Simulation summary

tetragonal FeBF₅ in P4/n by r²SCAN+U -> volumetric mass density 3.32 g/cc, ΔE vs. competing phases -46 meV atom⁻¹